DFT results

PBEsol gives TiAl₄ (space group I4/m) a density of states within about 0.2 eV of the Fermi level of 0.654 states/eV per atom, a shear modulus (Hill average) of 45.22 GPa, a Young's modulus (Hill average) of 117.8 GPa, an elastic constant C11 of 133.7 GPa, an elastic constant C12 of 94.45 GPa and an elastic constant C13 of 69.25 GPa.
r2SCAN gives AgCuHgSiS₄ (space group I4̄) a formation energy of -0.46 eV/atom.
MN15 predicts that W3Se4Te2 (space group P3m1) (at 3 GPa) has a calculated band gap of 2.39 eV.
PBEsol gives TiFe₄Ir (space group F4̄3m) (noncoplanar tetrahedral spin state) a mean distance to the nearest neighbour of 2.458 Å.